DFT results

Zr2RuGa3 (10-10) (P63/mmc), film 4.5 angstroms in thickness
functional: vdW-DF3-opt2
calculated band gap: 0.0 eV

Pb6STe4Se (Cm)
functional: mTASK
remark: doubtful: the cells may differ in a second way, such as a distortion that only some of them made, so their differences needn't come from the stated change
calculated band gap: 1.7 eV

RhPd4Zn5 (P4/mmm)
functional: HSE06
calculated band gap: 0.0 eV

SrCaNI (R-3m)
functional: HSE06
calculated band gap: 3.1 eV

Cs2SbOF5 (I4mm)
functional: GGA-PBEsol
calculated band gap: 3.2 eV

Cu4Mg2SiGeSe8 (Amm2)
functional: PBEsol+U
calculated band gap: 0.8 eV

Zr3SnSi (Cmmm)
functional: LDA
calculated band gap: 0.0 eV

RhPt2Bi4 (001) (C2/m), film 18.2 angstroms in thickness
functional: r²SCAN
calculated band gap: 0.0 eV